Calculated properties

## the aqueous cleavage of the Si-O bond of Si(OH)3-OB(OH)3⁻ (a cluster model of borosilicate glass) by HF2⁻, 3 further explicit waters, etchant at 1 mol/L, associative path
ωB97M-V/C-PCM//B3LYP-D4 results
remark: this method missed its lab check; continuum solvation is poor at so high a charge
Gibbs energy barrier at 25 °C (largest rise from the reactants or any minimum reached first): 57.4 kJ/mol
log10 of the Eyring rate per bond in s⁻¹ (25 °C, 1 mol/L of etchant): 2.7

## aqueous-phase H<sub>2</sub>O<sub>2</sub> oxidation of the Si(OH)<sub>3</sub>-SiH<sub>3</sub> cluster model of Si at its Si-Si bond, 1 M etchant solution, multistep oxidation mechanism, no additional H₂O modeled explicitly
LC-ωPBE-D3(BJ)/SMD//B3LYP-D4 results
remark: this method missed its lab check
Gibbs energy barrier at 25 °C (largest rise from the reactants or any minimum reached first): 126.5 kJ/mol
log10 of the Eyring rate per bond in s⁻¹ (25 °C, 1 mol/L of etchant): -9.4

## oxidation of the Ge–Ge bond in the germanium cluster model GeH<sub>2</sub>F–GeH<sub>3</sub> by HO<sub>2</sub>⁻ in aqueous solution, multistep oxidation in 1 M etchant with 3 extra explicit solvent waters
r2SCAN-D4/SMD//B3LYP-D4 results
remark: this method missed its lab check; ωB97M-V's barriers for Ge and SiGe are far above those from measured etch rates
Gibbs energy barrier at 25 °C (largest rise from the reactants or any minimum reached first): 40.5 kJ/mol
log10 of the Eyring rate per bond in s⁻¹ (25 °C, 1 mol/L of etchant): 5.7

## HF-mediated Si–N bond breaking with H<sub>3</sub>O⁺ participation in the Si(NH<sub>2</sub>)(OH)<sub>2</sub>-N(SiH<sub>3</sub>)<sub>2</sub> cluster model of SiN_x in aqueous media, associative route in 1 M pre-associated etchant with 3 extra explicit solvent waters
PBE0-D3(BJ)/SMD//B3LYP-D4 results
remark: this method missed its lab check; probably overstates the barrier, as another protonated group would leave first; ωB97M-V's Si-N barriers are far below those from measured etch rates
Gibbs energy barrier at 25 °C (largest rise from the reactants or any minimum reached first): 23.6 kJ/mol
log10 of the Eyring rate per bond in s⁻¹ (25 °C, 1 mol/L of preassociated etchant): 8.7

## reaction of H<sub>3</sub>PO<sub>4</sub> with the hafnium silicate model compound HfF<sub>3</sub>-OSi(OH)<sub>3</sub> to break the Hf–O bond under aqueous conditions, plus 3 explicit H2O, etchant conc. 1 M, route beginning with attachment of the incoming group to the metal
r2SCAN-D4/SMD//B3LYP-D4 results
remark: this method missed its lab check; rough, as its top isn't a saddle; the metal has fewer neighbors than in many solids, so may react far more easily than its film; the metal may hold too few waters; ωB97M-V's barriers on metals are below measured ones; forms with a further bridge, which can be much lower, were left out
Gibbs energy barrier at 25 °C (largest rise from the reactants or any minimum reached first): 59.3 kJ/mol
log10 of the Eyring rate per bond in s⁻¹ (25 °C, 1 mol/L of etchant): 2.4

## aqueous cleavage of the Si-Cl bond of Si(SiH3)3-Cl (a cluster model of silicon after a halogen's etch) by water (helped by NH4⁺), with 3 extra water molecules treated explicitly, 1 mol L⁻¹ etchant, direct pathway involving no adduct
ωB97M-V/SMD//B3LYP-D4 results
remark: this method missed its lab check
Gibbs energy barrier at 25 °C (largest rise from the reactants or any minimum reached first): 46.1 kJ/mol
log10 of the Eyring rate per bond in s⁻¹ (25 °C, 1 mol/L of etchant): 4.7
log10 of the second-order Eyring rate constant per bond in L mol⁻¹ s⁻¹ (25 °C, dilute limit): 4.7

## the aqueous cleavage of the Si-Si bond of SiH-Si under the dimer of a nine-atom cage cut from Si(100) and capped with H (a cluster model of silicon) by OH⁻, 3 further explicit waters, etchant at 1 mol/L, associative path
ωB97M-V/C-PCM//B3LYP-D4 results
remark: this method missed its lab check
Gibbs energy barrier at 25 °C (largest rise from the reactants or any minimum reached first): 44.6 kJ/mol
log10 of the Eyring rate per bond in s⁻¹ (25 °C, 1 mol/L of etchant): 5.0

## the aqueous cleavage of the Si-O bond of Si(CH=CH2)(OH)2-OSiH3 (a cluster model of a low-k film or a silane's monolayer) by water (helped by H3PO4), 3 further explicit waters, etchant at 1 mol/L, associative path
ωB97M-V/SMD//B3LYP-D4 results
remark: this method missed its lab check
Gibbs energy barrier at 25 °C (largest rise from the reactants or any minimum reached first): 90.4 kJ/mol
log10 of the Eyring rate per bond in s⁻¹ (25 °C, 1 mol/L of etchant): -3.0
log10 of the second-order Eyring rate constant per bond in L mol⁻¹ s⁻¹ (25 °C, dilute limit): -3.0

## aqueous cleavage of the Si-Cl bond of Si(OSiH3)3-Cl (a cluster model of SiO2 with leftover Cl) by acid hydrolysis with H3O⁺, 3 added explicit waters, c(etchant) = 1 mol/L, along the associative path
ωB97M-V/C-PCM//B3LYP-D4 results
remark: this method missed its lab check; probably too high, as the hydronium must stay beside the bond
Gibbs energy barrier at 25 °C (largest rise from the reactants or any minimum reached first): 90.3 kJ/mol
log10 of the Eyring rate per bond in s⁻¹ (25 °C, 1 mol/L of etchant): -3.0

## Si-O bond-breaking reaction between H2O and Si(CH<sub>3</sub>)<sub>3</sub>-OSi(CH<sub>3</sub>)<sub>3</sub> in liquid water, in neat water with 3 additional explicit waters, direct route without adduct formation
PBE0-D3(BJ)/SMD//B3LYP-D4 results
remark: this method missed its lab check
Gibbs energy barrier at 25 °C (largest rise from the reactants or any minimum reached first): 160.6 kJ/mol
log10 of the Eyring rate per bond in s⁻¹ (25 °C, in pure water): -15.3

## the aqueous cleavage of the Si-O bond of SiH-O at a corner of the cage Si4O6, whose other corners bear H (a cluster model of hydrogen silsesquioxane) by HF2⁻, 3 further explicit waters, etchant at 1 mol/L, associative path
LC-ωPBE-D3(BJ)/SMD//B3LYP-D4 results
remark: this method missed its lab check; rough, as its top isn't a saddle
Gibbs energy barrier at 25 °C (largest rise from the reactants or any minimum reached first): 34.2 kJ/mol
log10 of the Eyring rate per bond in s⁻¹ (25 °C, 1 mol/L of etchant): 6.8

## the aqueous cleavage of the Si-Ge bond of SiH2(OH)-Ge(SiH3)3 (a cluster model of SiGe) by HF2⁻, 3 further explicit waters, etchant at 1 mol/L, associative path
ωB97M-V/SMD//B3LYP-D4 results
remark: this method missed its lab check; rough, as its top isn't a saddle; ωB97M-V's barriers for Ge and SiGe are far above those from measured etch rates
Gibbs energy barrier at 25 °C (largest rise from the reactants or any minimum reached first): 62.1 kJ/mol
log10 of the Eyring rate per bond in s⁻¹ (25 °C, 1 mol/L of etchant): 1.9
log10 of the second-order Eyring rate constant per bond in L mol⁻¹ s⁻¹ (25 °C, dilute limit): 1.9